First-principles data

At the the study of adsorption in HSE06 (starting from r2SCAN's structures) level, the (114) surface of Ca2Pd2Pt2P3 in I-4m2 shows an energy of adsorption of OH from the Heyd–Scuseria–Ernzerhof (HSE06) functional of -0.29 eV, an O adsorption energy (HSE06) of 0.00 eV and a HSE06 adsorption energy of O relative to that of OH of 0.30 eV.

According to the study of adsorption in HSE06 (starting from r2SCAN's structures), the (130) surface of orthorhombic Ti3S in Cmcm has an energy of adsorption of OH from the Heyd–Scuseria–Ernzerhof (HSE06) functional of -2.38 eV, a Cl adsorption energy (HSE06) of -2.79 eV and a HSE06 adsorption energy of Cl relative to that of OH of -0.403 eV.

According to the study of adsorption in HSE06 (starting from r2SCAN's structures), the (010) surface of orthorhombic Mg4MnO5 in Immm has an energy of adsorption of OH from the Heyd–Scuseria–Ernzerhof (HSE06) functional of 0.60 eV.

At the the study of adsorption in HSE06 (starting from r2SCAN's structures) level, the (111) surface of monoclinic ZnNiTe3O8 in C2 shows an energy of adsorption of OH from the Heyd–Scuseria–Ernzerhof (HSE06) functional of 1.66 eV.

According to the study of adsorption in HSE06 (starting from r2SCAN's structures), the (110) surface of La2Hf2O7 pyrochlore has an energy of adsorption of OH from the Heyd–Scuseria–Ernzerhof (HSE06) functional of -1.03 eV.

According to the study of adsorption in HSE06 (starting from r2SCAN's structures), the (110) surface of cubic Ta6SnSb in Pm-3 has an energy of adsorption of OH from the Heyd–Scuseria–Ernzerhof (HSE06) functional of -2.601 eV.

According to the study of adsorption in HSE06 (starting from r2SCAN's structures), the (311) surface of murdochite-type Ni6MnO8 in Fm-3m has an energy of adsorption of OH from the Heyd–Scuseria–Ernzerhof (HSE06) functional of -0.32 eV.

According to the study of adsorption in HSE06 (starting from r2SCAN's structures), the (10-1) surface of monoclinic Sc2GeO5 in C2/c (slab: large) has an energy of adsorption of OH from the Heyd–Scuseria–Ernzerhof (HSE06) functional of 2.08 eV.

At the the study of adsorption in HSE06 (starting from r2SCAN's structures) level, the (151) surface of orthorhombic TiGaSi in Cmcm shows an energy of adsorption of OH from the Heyd–Scuseria–Ernzerhof (HSE06) functional of -1.24 eV, a Cl adsorption energy (HSE06) of -1.75 eV and a HSE06 adsorption energy of Cl relative to that of OH of -0.514 eV.

According to the study of adsorption in HSE06 (starting from r2SCAN's structures), the (001) surface of B-site ordered inverse spinel NiFe2O4 in P4122 (slab: large) has an energy of adsorption of OH from the Heyd–Scuseria–Ernzerhof (HSE06) functional of 0.027 eV.

At the the study of adsorption in HSE06 (starting from r2SCAN's structures) level, the (001) surface of LiVMoO6 in P21/m (slab: large) shows an energy of adsorption of OH from the Heyd–Scuseria–Ernzerhof (HSE06) functional of 2.86 eV.

According to the study of adsorption in HSE06 (starting from r2SCAN's structures), the (201) surface of orthorhombic Ni3O4 in Cmmm has an energy of adsorption of OH from the Heyd–Scuseria–Ernzerhof (HSE06) functional of 1.89 eV.